| Crystal | Space group | Case | Theory | Remark | Surface energy [J/m^2] |
|---|---|---|---|---|---|
| CrRh2 intermetallic | I4/mmm, tetragonal | (110) surface, 9.4 Å film | DFT (r2SCAN) | - | 2.62 |
| SrAu2AgZn2 intermetallic | P-3m1, trigonal | (10-10) surface, 3.9 Å film | DFT (LDA) | doubtful: it includes the strain energy of another functional's geometry | 1.17 |
| InGa4AsSb4 | R3m, rhombohedral | (11-20) surface, 8.6 Å film | hybrid DFT (HSE06) | doubtful: it includes the strain energy of another functional's geometry | 0.44 |
| CaRhIrSn2 intermetallic | P4/nmm, tetragonal | (100) surface, 8.8 Å film | DFT (PBEsol) | - | 1.10 |
| Ta2WB2 (tantalum tungsten boride) | P4/mbm, tetragonal | (100) surface, 12.1 Å film | DFT (PBEsol) | - | 4.06 |
| BaGa3 intermetallic | P6_3/mmc, hexagonal | (10-11) surface, 3.6 Å film | PET-OMat-S (machine-learned potential) | - | 0.48 |
| TaIr3 intermetallic | R-3m, rhombohedral | (0001) surface, 17.8 Å film | DFT (r2SCAN) | - | 2.83 |
| ZrTi5C6 (zirconium titanium carbide) | C2/m, monoclinic | (010) surface, 9.3 Å film | PET-MAD-S 1.6 (machine-learned potential) | - | 3.96 |
| MgNi2Si2 (magnesium nickel silicide) | I4/mmm, tetragonal | (100) surface, 9.5 Å film | MACE-MPA-0 (machine-learned potential) | - | 1.27 |
| HgSb2 (mercury antimonide) | I4_1/amd, tetragonal | (110) surface, 4.1 Å film | PET-OMat-S (machine-learned potential) | - | 0.04 |
| BaRh2Sb (barium rhodium antimonide) | R-3m, rhombohedral | (11-20) surface, 9.0 Å film | hybrid DFT (HSE06) | doubtful: it includes the strain energy of another functional's geometry | 0.98 |
| Ti3WRu4 intermetallic | R-3m, rhombohedral | (11-20) surface, 4.3 Å film | HSE12s | doubtful: it includes the strain energy of another functional's geometry | 2.59 |